DFT results

Task: estimate the HSE06 ΔSCF on r2SCAN geometries result for an Au atom occupying a Ga lattice site (Au_Ga) in InGaZnO4 [P2/m] (Ga and Zn ordered in rows, charge 0, atom: O with 1 Ga at 2.03 Å, 2 Zn at 2.03 to 2.04 Å and 1 Au at 2.04 Å, 2.0 Å from the defect) (remark: such values missed their lab check).
Answer: core-level O 1s binding-energy shift (relative to the same site in the perfect crystal) 0.61 eV and core-level O 1s binding-energy shift (relative to the mean over O's sites in the perfect crystal) 0.67 eV

Task: estimate the r2SCAN-D4/SMD//B3LYP-D4 result for Si-O bond breaking by HF(aq) plus H3O⁺(aq) in SiO2 modeled as a SiF3-OSi(OH)F2 cluster (3 more waters included explicitly, 1 mol dm⁻³ etchant with its components already associated, proceeds associatively) (remark: this method missed its lab check).
Answer: Gibbs energy of the product complex relative to the separated reactants (25 °C) 31.3 kJ/mol

Q: What does optB88-vdW//rev-vdW-DF2 give for the reaction Ti(C6H6)2(g) + 3 [Al(CH3)2Cl]2(g) + 9/2 H2(g) → Al3Ti(s) + 3 Al(CH3)Cl2(g) + 2 C6H6(g) + 9 CH4(g) (remark: this method missed its lab check, putting depositions too far uphill)?
A: The electronic reaction energy is -2.50 eV, the reaction free energy with each gas at 1 bar (200 °C) is -5.20 eV, the reaction free energy with each gas at 1 bar (300 °C) is -5.87 eV and the reaction free energy with each gas at 1 bar (400 °C) is -6.51 eV.

Q: What does HSE06 (partly with r2SCAN force constants) + T-matrix and Boltzmann transport give for a La atom occupying a Si lattice site (La_Si) in 4H-SiC (4H, Si(k) site, q = -1, defect concentration 1×10²⁰ cm⁻³, free-carrier scattering neglected, directionally averaged) (remark: the same calculation in r2SCAN missed its lab check on dopants that give free carriers; from a small supercell, whose images affect the defect strongly)?
A: The lattice thermal conductivity at 300 K (with only the defect's mass change) is 166 W/(m K).

Task: estimate the RPBE//rev-vdW-DF2 result for NH3 on O-precovered Mo(110) (10.7 O/nm²) (in-plane cell area 1.12 nm²) (remark: the same calculation in rev-vdW-DF2 missed its lab check on clean surfaces; the layer has a lower arrangement that the search missed).
Answer: adsorption energy (negative if bound) -0.83 eV and change in adsorption energy from the clean surface (positive if weaker) -0.17 eV

Task: estimate the rev-vdW-DF2 result for the reaction SiF* + H* → HF* + Si* on Ru(0001) (remark: not checked against measurements).
Answer: reaction energy (each species adsorbed separately) 2.05 eV

Q: What does scalar-relativistic ωB97M-V give for an isolated system of one neutral ruthenium atom and one neutral lead atom (lowest potential curve found, separated-atom asymptote set to zero) (remark: not checked against measurements)?
A: The interaction energy (0.9 Å apart) is 473.0 eV and the interaction energy (1 Å apart) is 300.4 eV.

Task: estimate the r2SCAN+rVV10 result for the etch step CCl4(g) → CCl3 (near the surface, with no covalent bond to it) + Cl (on 3 Mo) (CCl4 breaking its C-Cl bond) on monolayer MoS2, with one top S in 16 missing (1.40 nm² cell) (remark: not checked against measurements; the path was followed in a higher electronic state).
Answer: reaction energy (from the separated reactants to the product) -0.84 eV

Q: What does B2GP-PLYP-D3(BJ)//ωB97X-D3(BJ) give for the gas-phase ion-pair formation e⁻ + SiMe3(dmp) → SiMe2(dmp)⁺ + CH3⁻ + e⁻ (dmp: 3-dimethylaminopropyl) (remark: not checked against measurements)?
A: The thermochemical threshold energy at 0 K is 7.43 eV.

Q: What does optB86b-vdW give for a parallel bilayer of H-WTe2 on H-MoTe2 in AbA BcB stacking (sites lettered from the bottom, anions in capitals, strained to a common lattice) (remark: not checked against measurements)?
A: The valence band maximum relative to the vacuum above is -4.855 eV and the conduction band minimum relative to the vacuum above is -3.913 eV.

Task: estimate the DFT (r2SCAN) result for Si [Fd-3m] (compressive loading in the [100] direction, uniaxial stress state).
Answer: transverse strain (along [010], at 0.8% compressive strain) 0.2 %, transverse strain (along [010], at 2% compressive strain) 0.6 %, transverse strain (along [010], at 4% compressive strain) 1.2 %, transverse strain (along [010], at 6% compressive strain) 1.8 %, transverse strain (along [010], at 8% compressive strain) 2.5 % and transverse strain (along [010], at 10% compressive strain) 3.2 %

Q: What does r2SCAN+rVV10 give for F substituting for O at the head-to-tail 90° (101) domain wall in tetragonal PbTiO3 (+1 charge state, defect on the (0.5, 0.5, 0) site of the nonpolar parent phase's unit cell, one defect for every 89 Å² of wall)?
A: The shortest bond of F (at its best place at the wall) is 2.08 Å, the Bader charge of F (at its best place at the wall) is -0.82 e, the shortest bond of F (in its preferred domain) is 1.98 Å and the Bader charge of F (in its preferred domain) is -0.80 e.

Task: estimate the r2SCAN ΔSCF on HSE06 geometries result for a Si atom (bonded to 4 O at 1.60 to 1.63 Å; 7.6 Å into the amorphous HfSiO4 from the interface) in a stack of HfSiO4 on Si(001) (remark: atoms' shifts narrowly missed their lab check; one small model of the interface; the frozen core made Si's shifts 12% too large in test molecules; includes this model's interface dipole).
Answer: core-level Si 2p binding-energy shift (relative to the mean line inside the Si) 3.27 eV

Task: estimate the DFT (r2SCAN) result for the O vacancy in periclase (MgO) (zero net charge) (remark: a lower structure may have been missed; this charge state may not be the stable one).
Answer: distance from the vacant site to Mg (the 6 nearest Mg) 2.11 Å

Q: What does ωB97X-D3(BJ) give for gaseous V(NMe2)3⁻ (quartet, anion of: tris(dimethylamido)vanadium)?
A: The V-N distance (center to ligand) is 1.980 Å and the N-V-N angle is 120 degrees.

Task: estimate the DFT (r2SCAN) result for the H interstitial paired with a missing Sn atom (H_i–v_Sn) in rutile SnO2 [P42/mnm] (lowest formation energy configuration for each q) (remark: not checked against measurements).
Answer: relaxation volume (charge -2, Fermi level at the valence band top) 6.2 Å³ and relaxation volume (charge -2, Fermi level at the conduction band bottom) -11.0 Å³

Task: estimate the transition-state theory on optB88-vdW//r2SCAN+rVV10 result for the reaction SiMe2(NMe2)2 → SiMe2(NMe2)* + NMe2* (SiMe2(NMe2)2 = bis(dimethylamino)dimethylsilane) on amorphous TiO2 surface bearing 4.1 OH groups per nm² (supercell area 1.46 nm², p_gas = 10 Pa) (remark: r2SCAN+rVV10 missed its lab check on sticking probabilities; a lower path may exist; one patch of a glass that a learned potential made; with estimated vibrations).
Answer: log10 of the rate constant of the reaction from the adsorbed state in s⁻¹ (250 °C) 1.0

Task: estimate the HSE06 on r2SCAN geometries result for a Zn atom (bonded to 4 O at 1.95 to 2.06 Å) in amorphous indium gallium zinc oxide with an atomic ratio of In:Ga:Zn = 4:2:3 (defect-free quenched configuration #5) (remark: such values missed their lab check; a learned potential made the glass).
Answer: quadrupole coupling C_Q of ⁶⁷Zn -12.1 MHz

Q: What does scalar-relativistic r2SCAN give for an isolated pair of neutral Ca and Ba atoms (lowest electronic state found, positive if the Ba end is positive)?
A: The dipole moment (2.2 Å apart) is 1.98 D, the dipole moment (2.4 Å apart) is 3.45 D, the dipole moment (2.6 Å apart) is 4.32 D, the dipole moment (2.8 Å apart) is 4.85 D, the dipole moment (3 Å apart) is 5.29 D and the dipole moment (3.25 Å apart) is 5.71 D.

Task: estimate the r2SCAN on r2SCAN+rVV10 geometries result for reacted MeOH (split into CH3O (on Hf) and H (on O)) on bare, unpassivated (001) surface of the monoclinic polymorph of HfO2 (adsorption density 0.95 nm⁻²) (remark: the surface is metastable, as it has a lower form; other products may be lower).
Answer: shift of the vacuum level by the adsorbate (relative to the adsorbate-free surface) -0.20 eV

Task: estimate the HSE06 (partly with r2SCAN force constants) + T-matrix and Boltzmann transport result for the In vacancy in zinc-blende InP [F-43m] (net charge -3 per defect, number density 1 x 10^20/cm^3, scattering by free charge carriers excluded) (remark: the same calculation in r2SCAN missed its lab check on dopants that give free carriers; the defect's scattering is probably a little low; the change in the bonds probably reaches beyond the atoms calculated; from a small supercell, whose images affect the defect strongly; a lower structure may have been missed; this charge state may not be the stable one).
Answer: mean phonon-defect scattering rate (0.5 THz) 0.28 ns⁻¹, mean phonon-defect scattering rate (1 THz) 6.1 ns⁻¹, mean phonon-defect scattering rate (1.5 THz) 42 ns⁻¹, mean phonon-defect scattering rate (2 THz) 67 ns⁻¹ and mean phonon-defect scattering rate (3 THz) 140 ns⁻¹

Task: estimate the PBE0-D3(BJ)/SMD//B3LYP-D4 result for the solution-phase oxidation by HO2⁻ of the Si–Sn linkage in Si(OH)3–SnH3 (a cluster mimicking SiGeSn, with water as solvent) (stepwise oxidative pathway, 1 M etchant, 3 added explicit waters) (remark: this method missed its lab check).
Answer: Gibbs energy of the reactant complex relative to the separated reactants (25 °C) -25.0 kJ/mol, Gibbs energy of the first transition state relative to the separated reactants (Si-O forms, 25 °C) 19.5 kJ/mol, Gibbs energy of the intermediate relative to the separated reactants (adduct, 25 °C) -6.1 kJ/mol and Gibbs energy of the product complex relative to the separated reactants (25 °C) -448.2 kJ/mol

Task: estimate the DD-PBE0 result for a defect of charge +2 consisting of holes self-trapped as a peroxide in an amorphous oxide of indium, gallium and zinc in the atomic ratio 1:3:6 (remark: a learned potential made the glass; not checked against measurements, and a related check on crystals missed).
Answer: standard deviation over sites at the top of the valence band of the transition level (+2/0) 0.24 eV and standard deviation over sites at the top of the valence band of the transition level above valence band (+2/0) 0.28 eV

Q: What does LC-ωPBE-D3(BJ)/SMD//B3LYP-D4 give for the oxidation of the Ge–Si bond in Ge(OSiH3)2(SiH3)-SiH3 (a cluster model of native-oxide-covered SiGe) by aqueous peracetic acid (stepwise oxidative pathway, 1 M etchant, 3 added explicit waters) (remark: this method missed its lab check; the change with temperature is unreliable; ωB97M-V's barriers for Ge and SiGe are far above those from measured etch rates)?
A: The log10 of the Eyring rate per bond in s⁻¹ (80 °C, 1 mol/L of etchant) is -3.2.